compound; space group; system; theory; remark; CBM effective mass [m0]
CO2; P42/mnm; at 0.5 GPa; revTPSS; -; 0.73
triclinic C6H3I2NSe3; P-1, triclinic; -; rVV10; doubtful: the gap is so narrow that the bands may be inverted; 0.71
monoclinic La2SiO5; C2/c, monoclinic; biaxially strained by -1.5% in the (001) plane; r²SCAN; -; 0.81
monoclinic C8H8N2O2; C2/c, monoclinic; at 1.5 gigapascals; PBEsol+D3(BJ); -; 1.82